Simulation summary

tetragonal MgCs$_{2}$Br$_{4}$ [I4/mmm] / LDA / V/N: 33.6 A^3/atom